Q: What does DFT (r2SCAN) give for monoclinic C3Lu2Re2 (C2/m)?
A: The average nearest-neighbor distance at the 4-coordinate Re site is 2.068 angstrom.